DFT-PBE gives Ni₃Mn [Pmmm] (remark: doubtful) a density of states within about 0.2 eV of the Fermi level of 1.208 states/eV per atom.

DFT-PBEsol predicts that VNbC2 [P-6m2] has a density of states within about 0.2 eV of the Fermi level of 0.594 states/eV per atom and a mean Fermi velocity of 4.350 10⁵ m/s.